First-principles data

[DFT (r2SCAN)] Ga9Ni3Ca2 (C2/c): free-carrier plasma frequency = 3.37 eV, root-mean-square Fermi velocity = 6.31 ×10⁵ m/s, ρλ = 28.4 ×10⁻¹⁶ Ω m², minimum plasma energy ħω_p = 2.76 eV, Drude plasma energy (maximum over directions) = 3.66 eV, resistivity–mean free path product along the best axis = 24.1 ×10⁻¹⁶ Ω m²
[DFT (r2SCAN)] Ir9NiW2 (P4/mmm): free-carrier plasma frequency = 3.95 eV, root-mean-square Fermi velocity = 3.84 ×10⁵ m/s, ρλ = 13.6 ×10⁻¹⁶ Ω m², minimum plasma energy ħω_p = 3.26 eV, Drude plasma energy (maximum over directions) = 4.26 eV, resistivity–mean free path product along the best axis = 11.7 ×10⁻¹⁶ Ω m²
[DFT (r2SCAN)] Pt3La2Si5 (Ibam): free-carrier plasma frequency = 3.00 eV, root-mean-square Fermi velocity = 4.83 ×10⁵ m/s, ρλ = 29.3 ×10⁻¹⁶ Ω m², minimum plasma energy ħω_p = 2.03 eV, Drude plasma energy (maximum over directions) = 3.46 eV, resistivity–mean free path product along the best axis = 22.9 ×10⁻¹⁶ Ω m²
[DFT (r2SCAN)] ScZrAg4 (P4/mmm): free-carrier plasma frequency = 2.92 eV, root-mean-square Fermi velocity = 4.59 ×10⁵ m/s, ρλ = 28.6 ×10⁻¹⁶ Ω m², minimum plasma energy ħω_p = 1.44 eV, Drude plasma energy (maximum over directions) = 3.43 eV, resistivity–mean free path product along the best axis = 21.3 ×10⁻¹⁶ Ω m²
[r²SCAN+rVV10] BiAg6Cl12 (R-3): free-carrier plasma frequency = 0.79 eV, root-mean-square Fermi velocity = 1.06 ×10⁵ m/s, ρλ = 94.0 ×10⁻¹⁶ Ω m², minimum plasma energy ħω_p = 0.70 eV, Drude plasma energy (maximum over directions) = 0.83 eV, resistivity–mean free path product along the best axis = 86.3 ×10⁻¹⁶ Ω m²
[DFT (r2SCAN)] CuCa3Si3 (C2/m): free-carrier plasma frequency = 2.58 eV, root-mean-square Fermi velocity = 4.81 ×10⁵ m/s, ρλ = 37.3 ×10⁻¹⁶ Ω m², minimum plasma energy ħω_p = 1.62 eV, Drude plasma energy (maximum over directions) = 3.45 eV, resistivity–mean free path product along the best axis = 22.2 ×10⁻¹⁶ Ω m²
[r²SCAN+rVV10] Tl3Pu2VSe6 (C2/m): free-carrier plasma frequency = 0.35 eV, root-mean-square Fermi velocity = 0.86 ×10⁵ m/s, ρλ = 405 ×10⁻¹⁶ Ω m², minimum plasma energy ħω_p = 0.20 eV, Drude plasma energy (maximum over directions) = 0.49 eV, resistivity–mean free path product along the best axis = 223 ×10⁻¹⁶ Ω m²
[DFT (r2SCAN)] Ni4Nb9Si (I4/mcm): free-carrier plasma frequency = 2.09 eV, root-mean-square Fermi velocity = 1.59 ×10⁵ m/s, ρλ = 20.5 ×10⁻¹⁶ Ω m², minimum plasma energy ħω_p = 1.66 eV, Drude plasma energy (maximum over directions) = 2.76 eV, resistivity–mean free path product along the best axis = 13.5 ×10⁻¹⁶ Ω m²
[DFT (r2SCAN)] Au8Cu4Y (I4/mmm): free-carrier plasma frequency = 5.03 eV, root-mean-square Fermi velocity = 7.49 ×10⁵ m/s, ρλ = 15.5 ×10⁻¹⁶ Ω m², minimum plasma energy ħω_p = 4.48 eV, Drude plasma energy (maximum over directions) = 5.28 eV, resistivity–mean free path product along the best axis = 14.6 ×10⁻¹⁶ Ω m²
[DFT (r2SCAN)] InBa8 (I4/mmm): free-carrier plasma frequency = 1.45 eV, root-mean-square Fermi velocity = 2.41 ×10⁵ m/s, ρλ = 59.3 ×10⁻¹⁶ Ω m², minimum plasma energy ħω_p = 1.37 eV, Drude plasma energy (maximum over directions) = 1.62 eV, resistivity–mean free path product along the best axis = 50.9 ×10⁻¹⁶ Ω m²
[DFT (r2SCAN)] Ag3Au2Ge (Imma): free-carrier plasma frequency = 5.33 eV, root-mean-square Fermi velocity = 8.11 ×10⁵ m/s, ρλ = 15.2 ×10⁻¹⁶ Ω m², minimum plasma energy ħω_p = 4.46 eV, Drude plasma energy (maximum over directions) = 5.75 eV, resistivity–mean free path product along the best axis = 13.0 ×10⁻¹⁶ Ω m²
[r²SCAN+U+rVV10] RbFe2Cl8 (C2/m): free-carrier plasma frequency = 1.63 eV, root-mean-square Fermi velocity = 5.32 ×10⁵ m/s, ρλ = 98.7 ×10⁻¹⁶ Ω m², minimum plasma energy ħω_p = 0.04 eV, Drude plasma energy (maximum over directions) = 2.81 eV, resistivity–mean free path product along the best axis = 32.9 ×10⁻¹⁶ Ω m²
[DFT (r2SCAN)] Au5Ge2Sb2 (C2/m): free-carrier plasma frequency = 4.78 eV, root-mean-square Fermi velocity = 6.80 ×10⁵ m/s, ρλ = 15.6 ×10⁻¹⁶ Ω m², minimum plasma energy ħω_p = 3.56 eV, Drude plasma energy (maximum over directions) = 5.30 eV, resistivity–mean free path product along the best axis = 12.9 ×10⁻¹⁶ Ω m²
[DFT (r2SCAN)] RuY3B7 (Cmcm): free-carrier plasma frequency = 1.51 eV, root-mean-square Fermi velocity = 2.04 ×10⁵ m/s, ρλ = 59.4 ×10⁻¹⁶ Ω m², minimum plasma energy ħω_p = 1.45 eV, Drude plasma energy (maximum over directions) = 1.54 eV, resistivity–mean free path product along the best axis = 53.6 ×10⁻¹⁶ Ω m²
[DFT (r2SCAN)] Zn2Zr2C (R-3m): free-carrier plasma frequency = 3.52 eV, root-mean-square Fermi velocity = 5.23 ×10⁵ m/s, ρλ = 21.8 ×10⁻¹⁶ Ω m², minimum plasma energy ħω_p = 3.01 eV, Drude plasma energy (maximum over directions) = 3.75 eV, resistivity–mean free path product along the best axis = 19.6 ×10⁻¹⁶ Ω m²
[DFT (r2SCAN)] Ga2RhCa2 (C2/m): free-carrier plasma frequency = 3.01 eV, root-mean-square Fermi velocity = 4.29 ×10⁵ m/s, ρλ = 24.9 ×10⁻¹⁶ Ω m², minimum plasma energy ħω_p = 1.89 eV, Drude plasma energy (maximum over directions) = 3.96 eV, resistivity–mean free path product along the best axis = 15.2 ×10⁻¹⁶ Ω m²
[DFT (r2SCAN)] In7ZnAg4 (P-3m1): free-carrier plasma frequency = 7.21 eV, root-mean-square Fermi velocity = 11.4 ×10⁵ m/s, ρλ = 11.3 ×10⁻¹⁶ Ω m², minimum plasma energy ħω_p = 5.79 eV, Drude plasma energy (maximum over directions) = 7.83 eV, resistivity–mean free path product along the best axis = 9.76 ×10⁻¹⁶ Ω m²
[DFT (r2SCAN)] Pd8Fe2Sc (C2/m): free-carrier plasma frequency = 3.29 eV, root-mean-square Fermi velocity = 3.53 ×10⁵ m/s, ρλ = 20.4 ×10⁻¹⁶ Ω m², minimum plasma energy ħω_p = 3.04 eV, Drude plasma energy (maximum over directions) = 3.60 eV, resistivity–mean free path product along the best axis = 17.5 ×10⁻¹⁶ Ω m²
[DFT (r2SCAN)] Sn3ZnBa2 (Pmm2): free-carrier plasma frequency = 2.88 eV, root-mean-square Fermi velocity = 4.96 ×10⁵ m/s, ρλ = 31.9 ×10⁻¹⁶ Ω m², minimum plasma energy ħω_p = 2.03 eV, Drude plasma energy (maximum over directions) = 3.52 eV, resistivity–mean free path product along the best axis = 22.6 ×10⁻¹⁶ Ω m²
[DFT (r2SCAN)] Ni2YBaP2 (P-3m1): free-carrier plasma frequency = 3.76 eV, root-mean-square Fermi velocity = 5.79 ×10⁵ m/s, ρλ = 20.5 ×10⁻¹⁶ Ω m², minimum plasma energy ħω_p = 1.57 eV, Drude plasma energy (maximum over directions) = 4.48 eV, resistivity–mean free path product along the best axis = 14.6 ×10⁻¹⁶ Ω m²
[DFT (r2SCAN)] RuMnLaAs2 (I-4m2): free-carrier plasma frequency = 2.45 eV, root-mean-square Fermi velocity = 3.24 ×10⁵ m/s, ρλ = 28.7 ×10⁻¹⁶ Ω m², minimum plasma energy ħω_p = 2.02 eV, Drude plasma energy (maximum over directions) = 2.64 eV, resistivity–mean free path product along the best axis = 25.0 ×10⁻¹⁶ Ω m²
[DFT (r2SCAN)] Ru2TbP2 (I4/mmm): free-carrier plasma frequency = 4.34 eV, root-mean-square Fermi velocity = 5.43 ×10⁵ m/s, ρλ = 15.8 ×10⁻¹⁶ Ω m², minimum plasma energy ħω_p = 3.73 eV, Drude plasma energy (maximum over directions) = 5.35 eV, resistivity–mean free path product along the best axis = 11.3 ×10⁻¹⁶ Ω m²
[DFT (r2SCAN)] LaMg2In3 (P63/mmc): free-carrier plasma frequency = 4.34 eV, root-mean-square Fermi velocity = 6.24 ×10⁵ m/s, ρλ = 17.2 ×10⁻¹⁶ Ω m², minimum plasma energy ħω_p = 3.85 eV, Drude plasma energy (maximum over directions) = 5.17 eV, resistivity–mean free path product along the best axis = 12.4 ×10⁻¹⁶ Ω m²
[DFT (r2SCAN)] In2Zn2Au4Ca3 (P-3m1): free-carrier plasma frequency = 4.78 eV, root-mean-square Fermi velocity = 7.00 ×10⁵ m/s, ρλ = 16.3 ×10⁻¹⁶ Ω m², minimum plasma energy ħω_p = 3.35 eV, Drude plasma energy (maximum over directions) = 5.35 eV, resistivity–mean free path product along the best axis = 13.0 ×10⁻¹⁶ Ω m²
[DFT (r2SCAN)] Ir4MnCa2Ge3 (P-4m2): free-carrier plasma frequency = 2.72 eV, root-mean-square Fermi velocity = 4.00 ×10⁵ m/s, ρλ = 27.8 ×10⁻¹⁶ Ω m², minimum plasma energy ħω_p = 2.64 eV, Drude plasma energy (maximum over directions) = 2.89 eV, resistivity–mean free path product along the best axis = 25.0 ×10⁻¹⁶ Ω m²
[r²SCAN+rVV10] TiAsTe4 (C2/m): free-carrier plasma frequency = 3.17 eV, root-mean-square Fermi velocity = 4.95 ×10⁵ m/s, ρλ = 26.2 ×10⁻¹⁶ Ω m², minimum plasma energy ħω_p = 2.41 eV, Drude plasma energy (maximum over directions) = 4.01 eV, resistivity–mean free path product along the best axis = 17.1 ×10⁻¹⁶ Ω m²
[DFT (r2SCAN)] Ir4Fe3W (C2/m): free-carrier plasma frequency = 4.46 eV, root-mean-square Fermi velocity = 4.14 ×10⁵ m/s, ρλ = 11.8 ×10⁻¹⁶ Ω m², minimum plasma energy ħω_p = 3.92 eV, Drude plasma energy (maximum over directions) = 4.93 eV, resistivity–mean free path product along the best axis = 10.1 ×10⁻¹⁶ Ω m²
[DFT (r2SCAN)] AuTbGe (P6_3mc): free-carrier plasma frequency = 1.23 eV, root-mean-square Fermi velocity = 2.96 ×10⁵ m/s, ρλ = 140 ×10⁻¹⁶ Ω m², minimum plasma energy ħω_p = 0.80 eV, Drude plasma energy (maximum over directions) = 1.39 eV, resistivity–mean free path product along the best axis = 111 ×10⁻¹⁶ Ω m²
[DFT (r2SCAN)] GaRu3Ti2 (P4/mmm): free-carrier plasma frequency = 4.66 eV, root-mean-square Fermi velocity = 5.36 ×10⁵ m/s, ρλ = 13.4 ×10⁻¹⁶ Ω m², minimum plasma energy ħω_p = 4.64 eV, Drude plasma energy (maximum over directions) = 4.67 eV, resistivity–mean free path product along the best axis = 11.1 ×10⁻¹⁶ Ω m²
[DFT (r2SCAN)] Ga5Co2Hf (I4/mmm): free-carrier plasma frequency = 3.71 eV, root-mean-square Fermi velocity = 4.66 ×10⁵ m/s, ρλ = 18.0 ×10⁻¹⁶ Ω m², minimum plasma energy ħω_p = 2.97 eV, Drude plasma energy (maximum over directions) = 4.03 eV, resistivity–mean free path product along the best axis = 15.1 ×10⁻¹⁶ Ω m²
[DFT (r2SCAN)] Pt2Pd3Ta2 (C2/m): free-carrier plasma frequency = 3.49 eV, root-mean-square Fermi velocity = 3.99 ×10⁵ m/s, ρλ = 17.9 ×10⁻¹⁶ Ω m², minimum plasma energy ħω_p = 2.63 eV, Drude plasma energy (maximum over directions) = 4.09 eV, resistivity–mean free path product along the best axis = 12.2 ×10⁻¹⁶ Ω m²
[DFT (r2SCAN)] NiPdGe (P4/nmm): free-carrier plasma frequency = 3.43 eV, root-mean-square Fermi velocity = 6.24 ×10⁵ m/s, ρλ = 27.2 ×10⁻¹⁶ Ω m², minimum plasma energy ħω_p = 3.31 eV, Drude plasma energy (maximum over directions) = 3.49 eV, resistivity–mean free path product along the best axis = 25.8 ×10⁻¹⁶ Ω m²